Computed values

Task: estimate the DFT (r2SCAN) result for Fe2Ni5Pt4 (space group #12).
Answer: formation energy -0.17 eV/atom

Q: What does DFT (r2SCAN) give for Sc7Sn3N2 (space group #139)?
A: The formation energy is -1.21 eV/atom.

Q: What does DFT (r2SCAN) give for Ca2TiNbN4 (space group P2/m)?
A: The formation energy is -1.51 eV/atom.

Task: estimate the DFT (r2SCAN) result for Au2Zn7 (space group #164).
Answer: formation energy -0.07 eV/atom

Task: estimate the DFT (r2SCAN) result for CaIrGa4 (space group Pmma).
Answer: formation energy -0.55 eV/atom

Task: estimate the r²SCAN+U result for TlZnCrF6 (space group P312).
Answer: formation energy -2.67 eV/atom

Task: estimate the DFT (r2SCAN) result for K2AgBiF6 (space group #14).
Answer: formation energy -2.46 eV/atom

Q: What does DFT (r2SCAN) give for Ba8Ag5Au (space group I-4)?
A: The formation energy is -0.28 eV/atom.

Task: estimate the DFT (r2SCAN) result for HfNbMnCo (space group #216).
Answer: formation energy -0.11 eV/atom

Task: estimate the DFT (r2SCAN) result for La2Ag4Al3Sn (space group #115).
Answer: formation energy -0.39 eV/atom

Task: estimate the r²SCAN+rVV10 result for Cs3Cu2NpCl9 (space group #12).
Answer: formation energy -1.90 eV/atom

Q: What does r²SCAN+U give for K2Cu3Zn(PO4)3F (space group #11)?
A: The formation energy is -2.10 eV/atom.